Computed values

Q: What does r2SCAN+U give for VO₂ (Pca2₁, #29)?
A: The maximum local magnetic moment is 0.84 μB, the saturation magnetisation μ_0M_s is 0.40 T and the energy advantage of parallel spin alignment over the best alternative arrangement is 20.2 meV per magnetic atom.

Task: estimate the DFT-r2SCAN result for CuMnF4 (C2/m).
Answer: maximum local magnetic moment 4.07 μB, saturation magnetisation μ_0M_s 0.64 T and energy advantage of parallel spin alignment over the best alternative arrangement 17 meV per magnetic atom

Task: estimate the r2SCAN+U result for Li₃Co₅O₈ (R-3m, #166).
Answer: maximum local magnetic moment 2.33 μB, saturation magnetisation μ_0M_s 0.00 T and energy advantage of parallel spin alignment over the best alternative arrangement -117 meV per magnetic atom

Q: What does r2SCAN+U give for NiMnTiO₄ (Imma, #74)?
A: The maximum local magnetic moment is 4.00 μB, the saturation magnetisation μ_0M_s is 0.45 T and the energy advantage of parallel spin alignment over the best alternative arrangement is -34 meV per magnetic atom.

Q: What does r2SCAN+rVV10 give for Y₂MnO₂I₄ (P-4m2, #115)?
A: The maximum local magnetic moment is 4.33 μB, the saturation magnetisation μ_0M_s is 0.00 T and the energy advantage of parallel spin alignment over the best alternative arrangement is -88.6 meV per magnetic atom.

Task: estimate the DFT-r2SCAN result for NbMnRh₂ (Fm-3m, #225).
Answer: maximum local magnetic moment 4.04 μB, saturation magnetisation μ_0M_s 0.99 T, magnitude of the spin polarization at the Fermi level 8 % and energy advantage of parallel spin alignment over the best alternative arrangement 49 meV per magnetic atom

Task: estimate the r2SCAN+U result for YMn3Al4O12 (Im-3).
Answer: maximum local magnetic moment 3.37 μB, saturation magnetisation μ_0M_s 0.00 T and energy advantage of parallel spin alignment over the best alternative arrangement -12 meV per magnetic atom

Q: What does r2SCAN+U give for CaMn2O4 (Fddd)?
A: The maximum local magnetic moment is 3.30 μB, the saturation magnetisation μ_0M_s is 0.00 T and the energy advantage of parallel spin alignment over the best alternative arrangement is -52.4 meV per magnetic atom.
In the lab, CaMn2O4 (orthorhombic, Pbcm) shows an ordered moment of 3.6 μB (for Mn, 4.2 K).

Q: What does DFT-PBE give for U₂N₂Se (P-3m1, #164)?
A: The maximum local magnetic moment is 1.49 μB, the saturation magnetisation μ_0M_s is 0.53 T, the magnitude of the spin polarization at the Fermi level is 94 % and the energy advantage of parallel spin alignment over the best alternative arrangement is 1 meV per magnetic atom.
Measurements on it find an ordered moment of 2.2 μB (for U, 4.2 K).

Task: estimate the DFT-r2SCAN result for Ni₂CoTeO₆ (R3, #146).
Answer: maximum local magnetic moment 2.51 μB, saturation magnetisation μ_0M_s 0.33 T and energy advantage of parallel spin alignment over the best alternative arrangement -16 meV per magnetic atom

Task: estimate the r2SCAN+U result for Li₂NiSiO₄ (Fmm2, #42).
Answer: maximum local magnetic moment 1.66 μB, saturation magnetisation μ_0M_s 0.00 T and energy advantage of parallel spin alignment over the best alternative arrangement -2 meV per magnetic atom

Task: estimate the DFT-r2SCAN result for CeMoN3 (R-3c) (remark: the magnetic order is undecided).
Answer: maximum local magnetic moment 0.30 μB, saturation magnetisation μ_0M_s 0.08 T, magnitude of the spin polarization at the Fermi level 65 % and energy advantage of parallel spin alignment over the best alternative arrangement 4 meV per magnetic atom

Task: estimate the DFT-r2SCAN result for KNaFe₂AuO₃ (C2, #5).
Answer: maximum local magnetic moment 3.51 μB, saturation magnetisation μ_0M_s 0.07 T, magnitude of the spin polarization at the Fermi level 26 % and energy advantage of parallel spin alignment over the best alternative arrangement -203 meV per magnetic atom

Task: estimate the DFT-r2SCAN result for SmNi₄Cd (F-43m, #216) (remark: 4f moments left out).
Answer: maximum local magnetic moment 0.25 μB, saturation magnetisation μ_0M_s 0.10 T, magnitude of the spin polarization at the Fermi level 40 % and energy advantage of parallel spin alignment over the best alternative arrangement 8 meV per magnetic atom

Task: estimate the DFT-r2SCAN result for AgMn₂FeSe₄ (P-42m, #111).
Answer: maximum local magnetic moment 4.12 μB, saturation magnetisation μ_0M_s 0.00 T and energy advantage of parallel spin alignment over the best alternative arrangement -446.3 meV per magnetic atom

Task: estimate the DFT-r2SCAN result for ThMn₂B₂ (I4/mmm, #139).
Answer: maximum local magnetic moment 2.08 μB, saturation magnetisation μ_0M_s 0.66 T, magnitude of the spin polarization at the Fermi level 50 % and energy advantage of parallel spin alignment over the best alternative arrangement 6 meV per magnetic atom